## Ba8(O2)9 in Fmmm
r²SCAN results
formation energy: -1.89 eV atom⁻¹

## Zn2V3F13 in R-3m
r2SCAN+U results
formation energy: -2.91 eV atom⁻¹

## V4H7 in P-43m
r²SCAN results
formation energy: -0.22 eV atom⁻¹

## Sc3MnCo2C3 in Cccm
r²SCAN results
formation energy: -0.37 eV atom⁻¹

## CuFeCr4Se8 in F-43m
r²SCAN results
formation energy: -0.73 eV atom⁻¹

## BaSmRu in Pbcm
PBEsol results
formation energy: 0.04 eV atom⁻¹

## Tl2FeF5 in Cmc21
PBE results
formation energy: -2.01 eV atom⁻¹

## monoclinic NaNiO2
PBE results
formation energy: -1.12 eV atom⁻¹

## Ca2CoO4 in Pnma
r2SCAN+U results
formation energy: -2.33 eV atom⁻¹

## Sr4MnO5 in P-1
r2SCAN+U results
formation energy: -2.72 eV atom⁻¹

## NaCl-type TmAs
PBE results
formation energy: -1.51 eV atom⁻¹
lab value: formation enthalpy = -72.8 kcal/mol, or -1.58 eV/atom (NaCl structure)

## Sr2CoGe2O7 in P-42_1m
r2SCAN+U results
formation energy: -2.39 eV atom⁻¹

## NaTlF4 in I4_1/amd
r2SCAN+rVV10 results
formation energy: -2.42 eV atom⁻¹

## Nb2MnB6 in P6/mmm
r²SCAN results
formation energy: -0.60 eV atom⁻¹

## LuPt2Ga in Cmcm
r²SCAN results
formation energy: -1.13 eV atom⁻¹

## KInTe2 in I4/mcm
PBE results
formation energy: -0.71 eV atom⁻¹